First-principles data

Compound & Space group & System & Method & Remark & Result \\
\hline
Ca2Pt5AuAl4 & Cmmm & +0.75% uniaxial strain along [001] & PBEsol & - & calculated energy band gap 0.00 eV \\
cubic Cl$_6$Cs$_2$IrNa & #225 & - & PBEsol & - & cell volume per atom 26.6 Å³ per atom \\
half-Heusler CoNbSb & - & - & HISS & - & cell volume per atom 17.0 Å³ per atom \\
monoclinic AsGaInSb & #9 & - & PBE0 & doubtful: it includes the strain energy of another functional's geometry & excess enthalpy over a mechanical mixture of I$\bar{4}$2d InGaAs$_2$ and I$\bar{4}$2d InGaSb$_2$ 14.86 meV per atom \\
orthorhombic BeO$_3$Zn$_2$ & #44 & - & r²SCAN+D3(BJ)-ATM & - & cell volume per atom 9.8 Å³ per atom \\
CuF3 & R-3c & -1.2% biaxial strain in the (10-10) plane & r2SCAN & - & c-axis length 12.77 Å; calculated density 4.297 g/cm3; average distance from each atom to its closest neighbor 1.854 Å; minimum distance from F to its nearest neighbors 1.849 Å; distance from fluorine to the furthest atom in its first coordination sphere 1.880 Å; out-of-plane strain ε$_⊥$ for the (10$\bar{1}$0) orientation 0.737 % \\
CsKNaLiTe2 & Pmm2 & - & WC & - & calculated energy band gap 2.05 eV \\
triclinic zinc metagermanate & #2 & - & r2SCAN & - & calculated density 4.527 g/cm3; average distance from each atom to its closest neighbor 1.802 Å; a-axis length 5.250 Å; b 5.415 Å; c-axis length 5.806 Å; average Ge-site bond length (5 nearest neighbors) 1.848 Å \\
In2GaAl3P6 & P31m & - & GFN1-xTB (tight binding) & - & cell volume per atom 23.1 Å³ per atom \\
tetragonal ordered Ba$_{0.25}$Sr$_{0.75}$S & #123 & - & PBEsol & doubtful & m$_e$* 0.42 m_0 \\
Cd4Zn3Se7 & R3m & - & Stillinger-Weber (force field) & - & bulk modulus 59 GPa \\
monoclinic Lu$_2$O$_5$Zr & #15 & - & HSE06 & - & cell volume per atom 13.7 Å³ per atom \\
monoclinic Al$_3$InP$_2$Sb$_2$ & #8 & - & HSE06 & - & a-axis length 15.34 Å; b 4.193 Å; c-axis length 7.220 Å; calculated density 4.025 g/cm3; average distance from each atom to its closest neighbor 2.477 Å; β (conventional cell) 117.1 ° \\
rhombohedral ordered Mg$_{0.4}$Cd$_{0.6}$S & #166 & +2% biaxial strain in the (10-10) plane & PBEsol & without LO-TO splitting & ω$_{max}$(Γ) 350 cm-1 \\
tetragonal AlNbPd$_2$ & #123 & - & HSE06 & - & cell volume per atom 15.0 Å³ per atom \\
Ta2WSiC4 & P3m1 & +1.6% biaxial strain in the (0001) plane & r²SCAN+SOC & - & calculated energy band gap 0.00 eV \\